F7RuZn (space group C2221) by r²SCAN+rVV10 => largest atomic moment 1.54 μB, magnetisation 0.00 T, lead of parallel spins over the best other order -3 meV per magnetic atom
Al4Au3La (space group P4/mmm) by r2SCAN => net magnetic moment 0.00 μB per atom